## KLaS2 (R-3m), +3% uniaxial strain along [1-100], other dimensions held
SOGGA results
energy relative to the unstrained cell: 6.214 meV/atom
uniaxial stress, positive in tension: 2.411 GPa

## Cd4BeSeTe4 (I-4m2)
r2SCAN+rVV10+SOC results
volume: 31 Å³ per atom

## Li2CS3 (P21/m)
rVV10 results
mean electron effective mass: 1.08 electron masses

## AsSI (P21/m)
PBEsol+D3(BJ) results
calculated band gap: 1.1 eV

## orthorhombic AlSc₅N₆ (Pmmm)
DD-RSH-CAM results
calculated smallest direct gap: 1.401 eV

## Sn2C (I-4m2)
DFT-HSE06 results
lowest optical phonon at the zone centre (negative if imaginary): 41.50 cm⁻¹

## monoclinic ordered CdSe₀.₂₅S₀.₅Te₀.₂₅ (Cm)
DFT-r2SCAN results
mean electron effective mass: 0.12 electron masses

## tetragonal ordered Hf₀.₅Ti₀.₅Sn (P4/mmm), at the lattice parameters of HfTiAl₂
HISS results
density of states within about 0.2 eV of the Fermi level: 0.365 states/eV per atom
mean Fermi velocity: 5.772 10⁵ m/s

## tetragonal InCu₂Mg₃ (P4/mmm), (001)-plane biaxial strain: +1.5%, cell clamped out of plane
DFT-PBEsol results
density of states within about 0.2 eV of the Fermi level: 0.305 states/eV per atom

## orthorhombic Zn₃VNb₂Ti₆ (Cmmm), (001) biaxial strain, ε = +1.2%
r2SCAN+SOC results
volume: 16 Å³ per atom

## cubic HgRbCsTe (F4̄3m)
SCAN results
volume: 42 Å³ per atom

## ZrAl (Pnma)
DFT-r2SCAN results
volume: 19 Å³ per atom